First-principles data

Within harmonic transition-state theory on optB88-vdW//rev-vdW-DF2, the conversion of surface-bound HCOOH to surface-bound HCOO and one H adatom on Ru(0001) with acac preadsorbed at an areal density of 2.5 nm⁻² (1.59 nm² cell, acac: acetylacetonate) (remark: the same calculation in rev-vdW-DF2 missed its lab check on clean surfaces' barriers; any barrier to entering the layer is left out) is found to have a log10(s<sub>r</sub>) at 300 °C, with s<sub>r</sub> the reactive sticking coefficient without blocking by the layer of -0.1.
the reaction CH3OH* → CH3* + OH* on Mo(110) precovered with 1.1 PhMe per nm² (1.75 nm² cell) was studied in harmonic transition-state theory on r²SCAN+rVV10//rev-vdW-DF2 (remark: the same calculation in rev-vdW-DF2 missed its lab check on clean surfaces' barriers; any barrier to entering the layer is left out), where its log10(s<sub>r</sub>) at 300 °C, with s<sub>r</sub> the reactive sticking coefficient without blocking by the layer equals -2.4.
Within harmonic transition-state theory on r²SCAN+rVV10//rev-vdW-DF2, HCOOH* → CHOH* + O* on Cp-precovered Ir(211) (1.6 Cp/nm²) (1.82 nm² cell) (remark: the same calculation in rev-vdW-DF2 missed its lab check on clean surfaces' barriers; any barrier to entering the layer is left out) is found to have a log10(s<sub>r</sub>) at 300 °C, with s<sub>r</sub> the reactive sticking coefficient without blocking by the layer of -0.1.